DFT results

Formula & Symmetry & Theory & Ratio of absorption cross-section to particle volume for a small sphere suspended in water at wavelengths of 400 to 700 nm [μm²/μm³] & Ratio of absorption cross-section to particle volume for a small sphere suspended in water at wavelengths of 700 to 1350 nm [μm²/μm³] \\
\hline
Pa$_2$Ir$_6$B (protactinium iridium boride) & Fm$\bar{3}$m, no. 225 & r²SCAN & 8.4 & 4.0 \\